Computed values

Ag₃Sn₅P₆ (0001) surface [R3m] by r2SCAN (remark: perhaps lowered by a distortion) -> surface energy σ 0.46 J m⁻²
defect pyrochlore CsTaTeO₆ (101) surface [Imma] by r2SCAN (remark: may be polar) -> surface energy σ 1.21 J m⁻²
pyrochlore La₂Ce₂O₇ (331) surface by r2SCAN+rVV10 -> surface energy σ 1.10 J m⁻²
CuGa₄As₃Te₂ (100) surface [I4̄m2] by r2SCAN+rVV10 -> surface energy σ 0.73 J m⁻²
CaAgAsO₄ (001) surface [Cmcm] by r2SCAN -> surface energy σ 0.79 J m⁻²
La2SnO2S3 [Pnma], (131) surface by r2SCAN+rVV10 -> surface energy σ 0.85 J m⁻²
Lu3Ag2Zn2 [I4/mmm], (110) surface by r2SCAN -> surface energy σ 1.26 J m⁻²
Ti5Ge4 [Pnma], (111) surface by r2SCAN -> surface energy σ 1.84 J m⁻²